CF$_4$ on the (110) surface of molybdenum by r2SCAN+rVV10//rev-vdW-DF2 (remark: the same calculation in rev-vdW-DF2 missed its lab check on binding energies) -> harmonic free energy of adsorption at 10 Pa and 200 °C 0.84 eV, harmonic free energy of adsorption at 10 Pa and 300 °C 1.04 eV, harmonic free energy of adsorption at 10 Pa and 400 °C 1.24 eV
SiCl2I2 adsorbed on Mo/Si-terminated tetragonal MoSi2(110) by RPBE//rev-vdW-DF2 (remark: the same calculation in rev-vdW-DF2 missed its lab check on binding energies) -> harmonic free energy of adsorption at 10 Pa and 200 °C 0.20 eV, harmonic free energy of adsorption at 10 Pa and 300 °C 0.47 eV, harmonic free energy of adsorption at 10 Pa and 400 °C 0.73 eV